Simulation summary

wurtzite CoO(0001) with 5.7 bridging OH per nm² (a model of cobalt's native oxide), tetrakis(dimethylamido)molybdenum adsorbed, 1.40 nm² cell by transition-state theory on r2SCAN+rVV10 (remark: not checked against measurements; an electron probably moves on adsorption; includes a rearrangement of the surface) => Arrhenius parameter E$_a$ of molecular desorption at 250 °C 1.90 eV, log10 of the pre-exponential factor for molecular desorption in s⁻¹ at 250 °C 20.9, log10[k$_{des}$,mol (s⁻¹)] at 150 °C -1.7, log10[k$_{des}$,mol (s⁻¹)] at 250 °C 2.6, log10[k$_{des}$,mol (s⁻¹)] at 350 °C 5.6, log10[k$_{des}$,mol (s⁻¹)] at 450 °C 7.6
bare W(110), reaction HfCl4 → HfCl3* + Cl* at a full inhibitor layer of trimethoxy(propyl)silane (bound by Si(nPr)(OMe)3 → SiC5H13O2* + CH2O* + ½ H2; 2.0 per nm²), 1.48 nm² cell, gas at 10 Pa by transition-state theory on r2SCAN+rVV10 (remark: not checked against measurements; a lower path may exist; from a constrained structure, not a true saddle; the inhibitors move aside, over an unknown barrier; the product can fall back, so it assumes a further step that takes 1 s; the top may be a constrained point on the way into the layer; with estimated vibrations) => log10 of the site-normalised net rate (s⁻¹) at 150 °C, parallel reactions not considered -6.8, log10 of the site-normalised net rate (s⁻¹) at 250 °C, parallel reactions not considered -5.5, log10 of the site-normalised net rate (s⁻¹) at 350 °C, parallel reactions not considered -4.6
Rh (Fm$\bar{3}$m), brittle cleavage on a (111) plane containing an interstitial nitrogen layer, 1 N per 4 primitive in-plane unit cells (planar density 4.0 × 10¹⁴ cm⁻²), electrically neutral cell, fracture plane between layers initially 2.19 Å apart by DFT (r2SCAN) => energy per unit area to pull the two halves far apart without relaxation 3.431 J/m2
gas-phase reaction MoO2(NEtMe)2 → MoO2(NEtMe) + NEtMe by a collision-limit estimate on r2SCAN-D4//PBE0-D3(BJ) (remark: not checked against measurements) => log₁₀ of the upper-bound high-pressure-limit rate coefficient in s⁻¹ at 200 °C -14.2, log₁₀ of the upper-bound high-pressure-limit rate coefficient in s⁻¹ at 300 °C -8.2, log₁₀ of the upper-bound high-pressure-limit rate coefficient in s⁻¹ at 400 °C -4.0
amorphous Si3N4 with 4.3 NH2 and 4.3 NH per nm², reaction [CHO2]* + Ru(tmm)(CO)3 → [CHO2]Ru(tmm)(CO)2* + CO (Ru(tmm)(CO)3 = tricarbonyl(trimethylenemethane)ruthenium) at a full inhibitor layer of HCOOH (bound by HCOOH + NH2* → CHO2* + NH3; 4.3 per nm²), 1.16 nm² cell, gas at 10 Pa by transition-state theory on optB88-vdW//r2SCAN+rVV10 (remark: not checked against measurements; an unconfirmed saddle; its edge-sharing tetrahedra may be unusually reactive; one patch of a glass that a learned potential made; the slab has a lower form; with estimated vibrations) => log10 of the site-normalised net rate (s⁻¹) at 150 °C, parallel reactions not considered -13.1, log10 of the site-normalised net rate (s⁻¹) at 250 °C, parallel reactions not considered -10.6, log10 of the site-normalised net rate (s⁻¹) at 350 °C, parallel reactions not considered -8.9
Ni at the Mo(110)/β-Si$_3$N$_4$(0001) coincidence interface, Γ = 1/1.05 atoms/nm², 15:2 interface supercell, twisted by 19.5°, Si$_3$N$_4$ lattice strained 3.6% and 1.5% by DFT (r2SCAN) (remark: not checked against measurements; an idealized interface, with no sites tried inside the Si3N4; the fracture surfaces are metastable; includes a transfer of charge that parted faces wouldn't have) => ΔE$_{seg}$^s, bulk Mo substitutional site → Si$_3$N$_4$ fracture surface (negative if segregation is favored) -1.59 eV
InGaZnO$_4$ (P2/m), vanadium on the gallium site, Ga and Zn ordered in rows, charge +1, spin 1/2, about Cs symmetry, nucleus: In with 6 O at 2.14 to 2.22 Å, 3.63 Å from the atom with the most spin, mean of 2 alike by hybrid DFT (HSE06) => net unpaired spin inside the atomic Voronoi polyhedron 0.003 electrons, s contribution to the site's PAW-sphere spin magnetisation 0.002 electrons, atomic p spin population ρ$_p$ (PAW sphere) 0.001 electrons
dipolar dissociation (DD) channel e⁻ + CF$_3$COOH → [OH]⁻ + [CF$_3$CO]⁺ + e⁻ (gas phase), parent molecule: trifluoroacetic acid by CCSD(T)//ωB97X-D3(BJ) (remark: not checked against measurements) => thermochemical threshold at 0 K 11.41 eV
α-cristobalite SiO2(101) with 4.9 single silanols per nm², reaction O-SiH(NMe2)2* + H2O2 → O-Si(NMe2)2(OH)* + H2O (oxidant's insertion; following O-H* + SiH(NMe2)3 → O-SiH(NMe2)2* + HNMe2; the grafted Si is bonded to one O of the surface), 1.63 nm² cell by transition-state theory on ωB97M-V//r2SCAN+rVV10 with a CCSD(T) cluster correction (remark: not checked against measurements) => lg(k/s⁻¹), adsorbed state → TS, at 300 °C 2.0, lg(k/s⁻¹), adsorbed state → TS, at 400 °C 3.7
bare Mo(110), ordered monolayer of the carboxylic acid C11H5F17O2 (R-COOH → RCOO* + ½ H2, R = 1H,1H,2H,2H-perfluorodecyl), 2.86 molecules per nm², 1 per cell by rev-vdW-DF2 (remark: this kind of calculation missed its lab check; such changes were mostly too negative; a carboxylate has bent over, and binds through its carbon too) => change in work function after coating (Δφ) 0.70 eV
YRh$_5$ (P6/mmm) by DFT (PBEsol) (remark: not checked against measurements; the phonons aren't converged; the lattice has imaginary phonons at 295 K in one or more functionals) => resistivity–mean free path product for transport along a, constant-λ approximation 8.33 ×10⁻¹⁶ Ω m², ρ₀λ product along c (constant mean free path approximation) 5.51 ×10⁻¹⁶ Ω m², direction-averaged ρ₀λ product (constant mean free path approximation) 7.12 ×10⁻¹⁶ Ω m²
gaseous Fe(CO)2(NO)2, name: dicarbonyldinitrosyliron by r2SCAN-D4//ωB97X-D3(BJ) (remark: not checked against measurements) => VIE 8.34 eV, adiabatic ionization energy 8.27 eV, vertical first electron affinity 0.95 eV, adiabatic electron affinity E$_{ea}$ 1.95 eV
Al/Ni-terminated NiAl(110) with adsorbed AlClI$_2$ by rev-vdW-DF2 (remark: this method missed its lab check on binding energies; a pose with a barely broken bond is lower; some starts fell apart, so it may be short-lived) => Gibbs adsorption energy within the harmonic approximation at 200 °C and 10 Pa -0.60 eV, Gibbs adsorption energy within the harmonic approximation at 300 °C and 10 Pa -0.34 eV, Gibbs adsorption energy within the harmonic approximation at 400 °C and 10 Pa -0.08 eV
polar orthorhombic (Pca21) ZrO2 with Ca on 6.25% of the cation sites and compensating vacancies on 3.12% of the O sites, stress-free, one quasi-random Zr30Ca2O62 cell, single domain, axis 1 the long one and 3 along the polarization as counted from fluorite by r2SCAN+rVV10 (remark: not checked against measurements; the polar phase is strongly distorted) => piezoelectric stress coefficient e$_{33}$ 0.31 C/m², piezoelectric stress coefficient e$_{31}$ 1.44 C/m², piezoelectric stress coefficient e$_{32}$ -1.01 C/m², piezoelectric stress coefficient e$_{15}$ 0.23 C/m², piezoelectric stress coefficient e$_{24}$ 0.89 C/m²
amorphous oxide with a metal composition of In:Ga:Zn = 1:3:6, Zn atom (bonded to 4 O; 3.79 Å from the defect) at an O vacancy holding one H (charge -1; as H on metal; the missing O was bonded to 1 In, 1 Ga and 2 Zn; nearest metals Ga at 1.9 Å, Zn at 2.0 Å, Zn at 2.3 Å, In at 2.9 Å and Zn at 3.5 Å) by DFT (r2SCAN) (remark: such values missed their lab check; a learned potential made the glass; it may ionize in a larger cell; metals trap two of the electrons, and in HSE06 such forms are almost never as stable as charge +1; the sign means little, as η is near 1) => ⁶⁷Zn quadrupolar coupling constant C_Q -19.0 MHz, asymmetry parameter of the nuclear quadrupole interaction 0.95
gas-phase dissociative ionization e⁻ + ZrCp(NH2)2 → Zr(NH2)2⁺ + Cp + 2 e⁻ by r2SCAN-D4//ωB97X-D3(BJ) (remark: not checked against measurements) => thermochemical threshold at 0 K 10.34 eV